Simulation summary

When Pt2Si in P-62m (uniaxially strained by +3.6% along [0001]) is calculated with LDA (VWN), the electronic DOS in a window of about ±0.2 eV centered on the Fermi energy is 0.219 states/eV per atom.
We ran r²SCAN on AlScLa2O6 in P4/mmm (at p = 2 GPa) and found that its volume change is -1.037 %.
When InB2N3 in C2/m is calculated with r²SCAN+rVV10 (remark: doubtful: the cells may differ in a second way, such as a distortion that only some of them made, so their differences needn't come from the stated change), the enthalpy of formation is -0.57 eV/atom.
We ran GW (G0W0@PBE) on ZrAl2SrO6 in R32 and found that its theoretical band gap is 5.32 eV.